With r2SCAN+rVV10, we obtain for C12H11Cl2N5O2 (space group P-1, No. 2) a minimum hydrogen–nitrogen bond distance d_min of 1.02 Å, a minimum carbon–hydrogen bond distance d_min of 1.08 Å, a minimum carbon–oxygen bond distance d_min of 1.22 Å, a minimum carbon–nitrogen bond distance d_min of 1.29 Å, a minimum C–C interatomic distance of 1.38 Å and a minimum carbon–chlorine bond distance d_min of 1.72 Å.
With r2SCAN+rVV10, we obtain for C10H6N2S2 (space group C2/c) a minimum carbon–hydrogen bond distance d_min of 1.08 Å, a minimum carbon–nitrogen bond distance d_min of 1.33 Å, a minimum C–C interatomic distance of 1.39 Å and a minimum carbon–sulfur bond distance d_min of 1.76 Å.
Calculations on Sn2Se3S (space group P-1, No. 2) with r2SCAN+rVV10 yield a minimum tin–sulfur bond distance d_min of 2.59 Å and a minimum tin–selenium bond distance d_min of 2.70 Å.
With r2SCAN+rVV10, we obtain for Ho(C2O4)F·4H2O (space group C2/c, No. 15) a minimum hydrogen–oxygen bond distance d_min of 0.97 Å, a minimum carbon–oxygen bond distance d_min of 1.25 Å and a minimum holmium–fluorine bond distance d_min of 2.16 Å.
Calculations on K3Pm2YSe6 (space group C2/m, No. 12) with r2SCAN+rVV10 yield a minimum yttrium–selenium bond distance d_min of 2.89 Å, a minimum promethium–selenium bond distance d_min of 2.95 Å and a minimum potassium–selenium bond distance d_min of 3.27 Å.
With r2SCAN+rVV10, we obtain for C10H10Cu2O12 (space group P2_1/c, No. 14) a minimum hydrogen–oxygen bond distance d_min of 0.98 Å, a minimum hydrogen–carbon bond distance d_min of 1.08 Å, a minimum carbon–oxygen bond distance d_min of 1.25 Å, a minimum C–C interatomic distance of 1.39 Å and a minimum copper–oxygen bond distance d_min of 1.93 Å.
Calculations on Ca2Ir2Sn (space group C2/c, No. 15) with r2SCAN meta-GGA yield a minimum Ir–Ir interatomic distance of 2.46 Å, a minimum iridium–tin bond distance d_min of 2.66 Å and a minimum calcium–iridium bond distance d_min of 3.00 Å.
With r2SCAN meta-GGA, we obtain for Ti2Ge (space group P4/nmm) a minimum titanium–germanium bond distance d_min of 2.62 Å and a minimum Ti–Ti interatomic distance of 2.62 Å.